DFT results

r2SCAN shifted to the HSE06 gap predicts that SrZnOTe [Pnma] has a static index of refraction (electronic only) of 2.29, an ion-clamped dielectric constant of 5.24, a n at 589 nm of 2.43, a zero-frequency electronic birefringence Δn(0) of 0.162, a double refraction for 589 nm light of 0.206 and an Abbe no. of 12.
r2SCAN shifted to the HSE06 gap+SOC predicts that Ca$_3$USc$_2$As$_6$ [C2/m] has a static index of refraction (electronic only) of 3.51, an ion-clamped dielectric constant of 12.3, a n at 589 nm of 4.23, a zero-frequency electronic birefringence Δn(0) of 0.344, a double refraction for 589 nm light of 0.415 and a direct optical absorption onset E$_{onset}$ at 1 μm⁻¹ of 1.35 eV.
r2SCAN+rVV10 shifted to the HSE06 gap predicts that C$_{16}$H$_{14}$NPS$_2$ [Pc] has a static index of refraction (electronic only) of 1.89, an ion-clamped dielectric constant of 3.59, a n at 589 nm of 1.97, a zero-frequency electronic birefringence Δn(0) of 0.179, a double refraction for 589 nm light of 0.231 and an Abbe no. of 15.
r2SCAN+rVV10 shifted to the HSE06 gap gives NaTlTiCl6 [P312] a static index of refraction (electronic only) of 1.97, an ion-clamped dielectric constant of 3.88, a n at 589 nm of 2.12, a zero-frequency electronic birefringence Δn(0) of 0.029, a double refraction for 589 nm light of 0.051 and a direct optical absorption onset E$_{onset}$ at 1 μm⁻¹ of 2.65 eV.
r2SCAN+U+rVV10 shifted to the HSE06 gap gives MgMn$_3$Br$_8$ [R$\bar{3}$m] a static index of refraction (electronic only) of 1.92, an ion-clamped dielectric constant of 3.68, a n at 589 nm of 1.96, a zero-frequency electronic birefringence Δn(0) of 0.040, a double refraction for 589 nm light of 0.045 and an Abbe no. of 32.
r2SCAN+rVV10 shifted to the HSE06 gap gives HfCl$_2$F$_2$ [P2/c] a static index of refraction (electronic only) of 1.68, an ion-clamped dielectric constant of 2.82, a n at 589 nm of 1.70, a zero-frequency electronic birefringence Δn(0) of 0.190, a double refraction for 589 nm light of 0.210 and an Abbe no. of 39.
r2SCAN+rVV10 shifted to the HSE06 gap gives C$_8$H$_{14}$CdO$_{12}$ [P$\bar{1}$] a static index of refraction (electronic only) of 1.64, an ion-clamped dielectric constant of 2.69, a n at 589 nm of 1.67, a zero-frequency electronic birefringence Δn(0) of 0.364, a double refraction for 589 nm light of 0.403 and an Abbe no. of 33.
r2SCAN+U+rVV10 shifted to the HSE06 gap predicts that Cs$_2$MnI$_4$ [P2$_1$/m] has a static index of refraction (electronic only) of 1.84, an ion-clamped dielectric constant of 3.37, a n at 589 nm of 1.88, a zero-frequency electronic birefringence Δn(0) of 0.011, a double refraction for 589 nm light of 0.010 and an Abbe no. of 24.
r2SCAN shifted to the HSE06 gap+SOC predicts that Na2IrH5 [Pnma] has a static index of refraction (electronic only) of 2.00, an ion-clamped dielectric constant of 4.00, a n at 589 nm of 2.06, a zero-frequency electronic birefringence Δn(0) of 0.045, a double refraction for 589 nm light of 0.057 and an Abbe no. of 22.
r2SCAN shifted to the HSE06 gap predicts that NaCaYH6 [P-6] has a static index of refraction (electronic only) of 1.97, an ion-clamped dielectric constant of 3.88, a n at 589 nm of 2.04, a zero-frequency electronic birefringence Δn(0) of 0.010, a double refraction for 589 nm light of 0.003 and an Abbe no. of 19.
r2SCAN shifted to the HSE06 gap predicts that NaCmTiO$_4$ [P4/nmm] has a static index of refraction (electronic only) of 2.04, an ion-clamped dielectric constant of 4.16, a n at 589 nm of 2.09, a zero-frequency electronic birefringence Δn(0) of 0.053, a double refraction for 589 nm light of 0.050 and an Abbe no. of 32.
r2SCAN shifted to the HSE06 gap predicts that AcCrO$_4$Br [C2/m] has a static index of refraction (electronic only) of 2.05, an ion-clamped dielectric constant of 4.19, a n at 589 nm of 2.18, a zero-frequency electronic birefringence Δn(0) of 0.156, a double refraction for 589 nm light of 0.184 and a direct optical absorption onset E$_{onset}$ at 1 μm⁻¹ of 2.81 eV.
r2SCAN+rVV10 shifted to the HSE06 gap gives RuBi$_4$I$_2$ [I4/m] a static index of refraction (electronic only) of 3.50, an ion-clamped dielectric constant of 12.2, a n at 589 nm of 3.72, a zero-frequency electronic birefringence Δn(0) of 0.356, a double refraction for 589 nm light of 0.445 and a direct optical absorption onset E$_{onset}$ at 1 μm⁻¹ of 1.33 eV.
r2SCAN shifted to the HSE06 gap predicts that CaPuIrO$_6$ [P$\bar{3}$1c] has a static index of refraction (electronic only) of 3.78, an ion-clamped dielectric constant of 14.3, a zero-frequency electronic birefringence Δn(0) of 2.059, a double refraction for 589 nm light of 1.960, a direct optical absorption onset E$_{onset}$ at 1 μm⁻¹ of 0.96 eV and a computed absorption onset relative to the band gap of 0.00 eV.
r2SCAN shifted to the HSE06 gap gives Li3Cu3Ta2S8 [I222] a static index of refraction (electronic only) of 2.26, an ion-clamped dielectric constant of 5.10, a n at 589 nm of 2.39, a zero-frequency electronic birefringence Δn(0) of 0.228, a double refraction for 589 nm light of 0.275 and an Abbe no. of 12.
r2SCAN+U shifted to the HSE06 gap predicts that CrTiO$_3$(OH) [Pmc2$_1$] has a static index of refraction (electronic only) of 2.14, an ion-clamped dielectric constant of 4.58, a n at 589 nm of 2.21, a zero-frequency electronic birefringence Δn(0) of 0.115, a double refraction for 589 nm light of 0.123 and an Abbe no. of 22.
r2SCAN+rVV10 shifted to the HSE06 gap predicts that FrNdZnSe$_3$ [Cmcm] has a static index of refraction (electronic only) of 2.31, an ion-clamped dielectric constant of 5.35, a n at 589 nm of 2.46, a zero-frequency electronic birefringence Δn(0) of 0.118, a double refraction for 589 nm light of 0.153 and an Abbe no. of 11.
r2SCAN+rVV10 shifted to the HSE06 gap gives C$_{14}$H$_{16}$N$_2$OS [P2$_1$] a static index of refraction (electronic only) of 1.78, an ion-clamped dielectric constant of 3.15, a n at 589 nm of 1.83, a zero-frequency electronic birefringence Δn(0) of 0.160, a double refraction for 589 nm light of 0.209 and an Abbe no. of 16.
r2SCAN+rVV10 shifted to the HSE06 gap predicts that C$_6$H$_9$GdO$_9$ [P2$_1$] has a static index of refraction (electronic only) of 1.60, an ion-clamped dielectric constant of 2.55, a n at 589 nm of 1.61, a zero-frequency electronic birefringence Δn(0) of 0.039, a double refraction for 589 nm light of 0.041 and an Abbe no. of 67.
r2SCAN shifted to the HSE06 gap predicts that La2H2TeS [P-3m1] has a static index of refraction (electronic only) of 2.71, an ion-clamped dielectric constant of 7.36, a n at 589 nm of 2.95, a zero-frequency electronic birefringence Δn(0) of 0.033, a double refraction for 589 nm light of 0.041 and a direct optical absorption onset E$_{onset}$ at 1 μm⁻¹ of 2.55 eV.
r2SCAN+rVV10 shifted to the HSE06 gap gives indium oxybromide [Pmmn] a static index of refraction (electronic only) of 1.97, an ion-clamped dielectric constant of 3.87, a n at 589 nm of 2.02, a zero-frequency electronic birefringence Δn(0) of 0.172, a double refraction for 589 nm light of 0.192 and an Abbe no. of 23.
r2SCAN shifted to the HSE06 gap predicts that PbCd2NpO6 [R3] has a static index of refraction (electronic only) of 2.32, an ion-clamped dielectric constant of 5.37, a n at 589 nm of 2.47, a zero-frequency electronic birefringence Δn(0) of 0.020, a double refraction for 589 nm light of 0.016 and an Abbe no. of 9.3.
r2SCAN shifted to the HSE06 gap predicts that PbHg$_3$F$_8$ [Pm$\bar{3}$m] has a static index of refraction (electronic only) of 1.84, an ion-clamped dielectric constant of 3.37, a n at 589 nm of 1.89, an Abbe no. of 18, a direct optical absorption onset E$_{onset}$ at 1 μm⁻¹ of 3.81 eV and a computed absorption onset relative to the band gap of 0.87 eV.
r2SCAN shifted to the HSE06 gap predicts that Ca$_3$Ga$_2$P$_4$ [Pnnm] has a static index of refraction (electronic only) of 2.94, an ion-clamped dielectric constant of 8.64, a n at 589 nm of 3.29, a zero-frequency electronic birefringence Δn(0) of 0.131, a double refraction for 589 nm light of 0.278 and a direct optical absorption onset E$_{onset}$ at 1 μm⁻¹ of 1.57 eV.